DFT results

Task: estimate the DFT (r2SCAN) result for monoclinic MgMo2O7 in P2_1/c, No. 14.
Answer: computed Kane energy EP of the lowest direct interband transition 0.05 eV

Q: What does r2SCAN+rVV10 give for SiP2OF2 in P1?
A: The computed Kane energy EP of the lowest direct interband transition is 1.59 eV.

Q: What does r2SCAN+D4 give for rhombohedral HfS3Se3Ti2 in R3, No. 146?
A: The computed Kane energy EP of the lowest direct interband transition is 1.73 eV.

Task: estimate the r2SCAN+rVV10 result for trigonal Br9Cs3Sb2 in P-3m1, No. 164.
Answer: computed Kane energy EP of the lowest direct interband transition 2.20 eV

Q: What does r2SCAN+rVV10 give for Rb2SnI6 in Fm-3m?
A: The computed Kane energy EP of the lowest direct interband transition is 0.00 eV.

Q: What does DFT (r2SCAN) give for monoclinic AuC4N4Tl in C2/m, No. 12 (gap: HSE06, wavelength: 589, thickness: 500)?
A: The computed Kane energy EP of the lowest direct interband transition is 0.90 eV.

Task: estimate the r2SCAN+rVV10 result for orthorhombic K2S3Ti in Cmcm, No. 63.
Answer: computed Kane energy EP of the lowest direct interband transition 0.61 eV and computed optical absorption edge minus bandgap 0.03 eV

Task: estimate the r2SCAN+rVV10 result for SiClF2 in P-1.
Answer: computed Kane energy EP of the lowest direct interband transition 2.13 eV

Task: estimate the r2SCAN+rVV10 result for hexagonal CdCsSb in P6_3/mmc, No. 194.
Answer: computed Kane energy EP of the lowest direct interband transition 10.71 eV and computed optical absorption edge minus bandgap 0.03 eV

Task: estimate the r2SCAN+rVV10 result for rhombohedral Cl3PSe4W2 in R3, No. 146.
Answer: computed Kane energy EP of the lowest direct interband transition 3.19 eV

Task: estimate the DFT (r2SCAN) result for orthorhombic O4Sn3 in Pccn, No. 56.
Answer: computed Kane energy EP of the lowest direct interband transition 0.09 eV

Task: estimate the r2SCAN+D4 result for tetragonal O3W in P4/nmm, No. 129.
Answer: computed Kane energy EP of the lowest direct interband transition 0.00 eV

Task: estimate the DFT (r2SCAN) result for tetragonal N2SrTi in I-42d, No. 122.
Answer: computed Kane energy EP of the lowest direct interband transition 0.40 eV

Task: estimate the r2SCAN+D4 result for rhombohedral S2Ti in R-3m, No. 166.
Answer: computed Kane energy EP of the lowest direct interband transition 2.04 eV

Task: estimate the DFT (r2SCAN) result for triclinic Ga3Si6Tc5Zn in P1, No. 1 (gap: G0W0, wavelength: 589, thickness: 500).
Answer: computed Kane energy EP of the lowest direct interband transition 0.17 eV

Task: estimate the DFT (r2SCAN) result for monoclinic LaOS in C2/m, No. 12.
Answer: computed Kane energy EP of the lowest direct interband transition 0.05 eV

Q: What does r2SCAN+rVV10 give for orthorhombic Cs2S2 in Immm, No. 71?
A: The computed Kane energy EP of the lowest direct interband transition is 0.06 eV.

Task: estimate the DFT (r2SCAN) result for orthorhombic BaHgS2 in Cmc2_1, No. 36.
Answer: computed Kane energy EP of the lowest direct interband transition 1.80 eV and computed optical absorption edge minus bandgap 0.04 eV

Q: What does r2SCAN+rVV10 give for Rb2Zn2AsP in P-6m2?
A: The computed Kane energy EP of the lowest direct interband transition is 3.43 eV.

Q: What does DFT (r2SCAN) give for Rb3BN2 in R-3c (gap: HSE06, wavelength: 589, thickness: 500)?
A: The computed Kane energy EP of the lowest direct interband transition is 0.00 eV.

Task: estimate the DFT (r2SCAN) result for CsLiO2 in Cmcm.
Answer: computed Kane energy EP of the lowest direct interband transition 0.17 eV

Q: What does DFT (r2SCAN) give for tetragonal HNSi2Sr6 in I4/m, No. 87 (gap: HSE06, wavelength: 589, thickness: 500)?
A: The computed Kane energy EP of the lowest direct interband transition is 2.95 eV.

Q: What does DFT (r2SCAN) give for rhombohedral BeK2Na2P2 in R-3m, No. 166 (gap: HSE06, wavelength: 589, thickness: 500)?
A: The computed Kane energy EP of the lowest direct interband transition is 0.00 eV.

Q: What does DFT (r2SCAN) give for NaSbSCl2 in Cmcm (gap: HSE06, wavelength: 589, thickness: 500)?
A: The computed Kane energy EP of the lowest direct interband transition is 0.29 eV.

Q: What does r2SCAN+rVV10 give for rhombohedral ordered Cs1.5Na1.5As in R-3m, No. 166?
A: The computed Kane energy EP of the lowest direct interband transition is 3.61 eV and the computed optical absorption edge minus bandgap is 0.25 eV.

Q: What does r2SCAN+rVV10 give for tetragonal AuBr2K in I4/mcm, No. 140?
A: The computed Kane energy EP of the lowest direct interband transition is 0.46 eV.

Task: estimate the DFT (r2SCAN) result for monoclinic In2MgSe4 in P2_1/m, No. 11 (gap: HSE06, wavelength: 1550, thickness: 500).
Answer: computed Kane energy EP of the lowest direct interband transition 2.75 eV

Task: estimate the DFT (r2SCAN) result for tetragonal Cs2F5OV in I4mm, No. 107 (gap: HSE06, wavelength: 247, thickness: 500).
Answer: computed Kane energy EP of the lowest direct interband transition 0.00 eV

Q: What does r2SCAN+rVV10 give for B2O3 in C2 (gap: HSE06, wavelength: 200, thickness: 500)?
A: The computed Kane energy EP of the lowest direct interband transition is 0.07 eV.

Q: What does r2SCAN+rVV10 give for triclinic AuKS4Sn in P-1, No. 2?
A: The computed Kane energy EP of the lowest direct interband transition is 0.01 eV.

Q: What does r2SCAN+rVV10 give for trigonal BiIS in P3m1, No. 156?
A: The computed Kane energy EP of the lowest direct interband transition is 1.94 eV and the computed optical absorption edge minus bandgap is 0.11 eV.

Task: estimate the DFT (r2SCAN) result for monoclinic AlLiMg4P4 in C2/m, No. 12 (gap: HSE06, wavelength: 589, thickness: 500).
Answer: computed Kane energy EP of the lowest direct interband transition 0.12 eV